DFT results

We ran r2SCAN ΔSCF on r2SCAN+rVV10 geometries on a surface Ga atom (bonded to 3 N, and to O of the adsorbate; level with the adsorbate-free surface's top heavy atom) beside intact adsorbed iPrOH on pristine GaN (10-10) facet (surface coverage 1.01 nm⁻²) (remark: its lab check passed, but had no case like this; at best metastable, as a reacted form is lower) and found that its gallium 2p3/2 core-electron binding energy shift (ΔCEBE) from the same level in the substrate is 0.32 eV, its initial-state term of ΔEB(Ga 2p3/2) relative to the substrate line is 0.08 eV and its screening component of the substrate-referenced gallium 2p3/2 binding-energy shift is 0.24 eV.